Computed values

| compound | symmetry | case | functional | remark | result |
|---|---|---|---|---|---|
| cubic MgZn$_7$Se$_8$ | F$\bar{4}$3m | interstitial Ta atom (Ta$_\text{i}$), ordered compound, μ$_i$ set to the pure elements | DFT-HSE06 | a lower state may be missing; a hybrid suits this metal reservoir poorly; not checked against measurements | energy of defect formation with the Fermi level at the gap centre 3.31 eV; most stable charge state with the Fermi level at midgap 2 e; formation energy E$_f$ of the defect with charge +3 for a Fermi level at the top of the valence band 0.37 eV; formation energy E$_f$ of the defect with charge +2 for a Fermi level at the top of the valence band 0.81 eV; formation energy E$_f$ of the defect with charge +1 for a Fermi level at the top of the valence band 2.90 eV |
| monoclinic BiSbTe$_3$ | P2/m | C at the Te position (CTe), ordered alloy, substitution at a 1a site surrounded by 4 antimony and 2 bismuth atoms on average 3.21 Å away, atoms exchanged with the pure elemental phases | r2SCAN+rVV10 with HSE06 band edges | an unsure finite-size correction; not checked against measurements | energy of defect formation with the Fermi level at the gap centre 4.42 eV; most stable charge state with the Fermi level at midgap -2 e |
| luzonite Ga$_3$AlAs$_4$ | - | F at the As position (FAs), ordered compound, μ$_i$ set to the pure elements | DFT-HSE06 | not checked against measurements | energy of defect formation with the Fermi level at the gap centre -1.11 eV; most stable charge state with the Fermi level at midgap 0.00 e; formation energy E$_f$ of the defect with charge +2 for a Fermi level at the top of the valence band -2.57 eV; formation energy E$_f$ of the defect with charge 0 for a Fermi level at the top of the valence band -1.11 eV; formation energy E$_f$ of the defect with charge -2 for a Fermi level at the top of the valence band 1.79 eV |
| cubic La$_2$O$_3$ | - | B at the O position (BO), μ$_i$ = μ$_i$(pure element) for every species | DFT-HSE06 | an unsure finite-size correction; not checked against measurements | energy of defect formation with the Fermi level at the gap centre 3.00 eV; most stable charge state with the Fermi level at midgap 5 e; formation energy E$_f$ of the defect with charge +5 for a Fermi level at the top of the valence band -9.36 eV |